At the DFT-r2SCAN level, a neutral Sn-on-S antisite defect (next to 2 Mo and 1 W) in a sheet of MoS6SnW (27-atom supercell) (remark: doubtful) shows a work function of 5.21 eV.

According to DFT-r2SCAN, the (001) surface of CuIn2Sb2 (space group P21/c) (8.4 Å film) has a work function of 4.15 eV.